## TiSnSi2O8 in P3
rigid-ion Morse (force field) results
remark: doubtful: the cell and its end members may not have kept one structure
mixing enthalpy with respect to P321 TiSiO4 and P321 SnSiO4: -1.084 meV per atom